Q: What does ωB97M-V//r2SCAN+rVV10 give for the etch step *Zr + *OH + HCl(g) → *Zr-Cl + H2O(g) (HCl turning OH into H2O; once the site has reacted with 1 HCl) on adsorbate-free m-ZrO2(-111) (1.33 nm² cell) (remark: not checked against measurements; other bonds change too)?
A: The net reaction energy including product desorption, relative to the separated reactants is -0.32 eV, the reaction energy from the separated reactants to the separated products, at the best site found is -0.39 eV and the desorption energy (E_des) of the gas-phase product is 0.55 eV.

Q: What does RPBE//rev-vdW-DF2 give for the Co(CH2CCH2)(CO)2* fragmentation step giving Co(CO)2* + CH2CCH2* on an Co(0001) slab (remark: this method puts whole depositions too far uphill; the program warned about an electronic state)?
A: The reaction energy relative to isolated adsorbed species, without coadsorbate interactions is -0.09 eV.

Q: What does rev-vdW-DF2//r2SCAN+rVV10 give for the reaction N-H* + HfCp2Cl2 → N-Hf(C5H5)2Cl* + HCl (HfCp2Cl2 = dichlorobis(cyclopentadienyl)hafnium) at a full inhibitor layer of acetic acid (bound by AcOH + NH2* → C2H3O2* + NH3; 4.3 per nm²) on a-Si3N4 with an areal density of 4.3 per nm² for NH2 and 4.3 per nm² for NH (1.16 nm² cell) (remark: not checked against measurements; a spectator ligand has slipped on or left its metal; its edge-sharing tetrahedra may be unusually reactive; one patch of a glass that a learned potential made; the slab has a lower form)?
A: The ΔEr for forming the adsorbed products from the non-interacting reactants is 2.71 eV.

Task: estimate the HSE06-D3(BJ)//r2SCAN+rVV10 result for the reaction [C2H3O2]* + HfCp2Me2 → Me* + [C2H3O2]Hf(C5H5)2Me (HfCp2Me2 = bis(cyclopentadienyl)dimethylhafnium) at a full inhibitor layer of acetic acid (bound by AcOH + OH* → C2H3O2* + H2O; 3.4 per nm²), less one molecule per cell, on amorphous SiO2 surface with an OH density of 4.1 nm⁻² (1.45 nm² cell) (remark: not checked against measurements; one patch of a glass that a learned potential made; the slab has a lower form).
Answer: ΔEr for forming the adsorbed products from the non-interacting reactants -1.99 eV and energy of the separated products relative to the separated reactants -0.81 eV

Task: estimate the optB88-vdW//rev-vdW-DF2 result for the reaction SiCl3N(CH3)2* → SiCl2N(CH3)2* + Cl* on Si-terminated CoSi2(111) (remark: not checked against measurements).
Answer: reaction energy relative to isolated adsorbed species, without coadsorbate interactions -0.91 eV

Q: What does optB88-vdW//rev-vdW-DF2 give for Al–ligand bond cleavage in Al(CH3CH(CH3)O)Cl2* yielding AlCl2* + CH3CH(CH3)O* on the Al-terminated γ-TiAl (110) facet (remark: this method puts whole depositions too far uphill)?
A: The reaction energy relative to isolated adsorbed species, without coadsorbate interactions is 0.47 eV.

Task: estimate the optB88-vdW//rev-vdW-DF2 result for the loss of one H atom from adsorbed CH3CNHCH3 to the Ru(0001) surface, leaving CH3CNHCH2* and H* (remark: not checked against measurements).
Answer: reaction energy relative to isolated adsorbed species, without coadsorbate interactions 0.05 eV

Q: What does rev-vdW-DF2 give for dissociation of adsorbed O2 into 2 adsorbed O atoms on Ir(111) at an O precoverage of 5.8 nm⁻² (1.03 nm² cell) (remark: not checked against measurements)?
A: The reaction energy relative to isolated adsorbed species, without coadsorbate interactions is -1.80 eV.